r2SCAN meta-GGA run on V-Mo compound VMo7 (space group P4/mmm, #123), chromium substitutional on molybdenum (site 2 of 4), 1-in-28 replacement finished: substitutional energy = 0.6 eV
AM05 run on FrKAg2Te2 (francium potassium silver telluride) (space group P-3m1, #164), bismuth substitutional on tellurium, 1-in-8 replacement (remark: doubtful: it includes the strain energy of another functional's geometry) finished: substitutional energy = 1.7 eV